amorphous InGaZnO4 with 6.9×10¹⁴ OH/cm², reaction O-H* + SiH3(NiPr2) → O-SiH3* + HNiPr2 (first ligand exchange), in-plane supercell area 1.16 nm² by HSE06-D3(BJ)//r²SCAN+rVV10 (remark: r2SCAN+rVV10 missed its lab check on barriers; a higher saddle may lie on the way; one patch of a glass that a learned potential made; the by-product is still bonded) → reverse activation barrier measured from the adsorbed final state 0.91 eV
oxygen vacancy located in the (11-20) 180° domain wall of wurtzite-structure ZnO, (11-20) armchair IDB, defect in the +2 charge state, 116 Å² of wall per defect, wall constrained to stay flat while moving by HSE06 on r²SCAN+rVV10 geometries (remark: not checked against measurements; uncorrected for its images' field, which can attract the wall) → energy barrier for the domain wall to step through the defect in the easier direction 0.729 eV, domain-wall step barrier through the defect, harder direction 0.729 eV, highest overall energy barrier for domain-wall motion past the defect in the easier direction 1.114 eV, maximum cumulative energy rise as the domain wall passes the defect, harder direction 1.117 eV
OH/NH-covered β-Si3N4(0001), with 6.0 OH nm⁻² and 6.0 NH nm⁻², MoO2Cl2 adsorbed on a full inhibitor layer of bis(dimethylamino)dimethylsilane (bound by SiMe2(NMe2)2 + H* → SiC4H12N* + C2H7N; 2.0 per nm²), in-plane cell area 1.50 nm² by transition-state theory on optB88-vdW//r²SCAN+rVV10 (remark: not checked against measurements; the slab has a lower form; with estimated vibrations) → common logarithm of k_des in s⁻¹ for the molecularly adsorbed species leaving intact at 250 °C 12.2
amorphous form of Ga2O3, Ga atom (bonded to 4 O at 1.82 to 1.94 Å), defect-free, melt-quenched sample 1 by HSE06 on r²SCAN geometries (remark: such values missed their lab check; a learned potential made the glass) → ⁷¹Ga NMR quadrupolar coupling parameter C_Q 16.6 MHz